DFT results

According to r²SCAN, a Ga atom (bonded to 4 O; 3.60 Å from the defect) at an O vacancy (charge 0; the missing O was bonded to 2 In, 1 Ga and 1 Zn; nearest metals Zn at 1.5 Å, In at 1.9 Å, Ga at 2.1 Å, In at 3.0 Å and Ga at 3.6 Å) in amorphous phase of InGaZnO4 (3 K/ps quench) (remark: not checked against measurements; a learned potential made the glass; includes a lasting rearrangement of the glass; with the core hole its sign may differ) has an initial-state Ga 1s binding energy relative to the average for gallium in the defect-free film of -0.01 eV and an initial-state Ga 1s core-level binding energy shift relative to the same atom in the defect-free structure of 0.08 eV.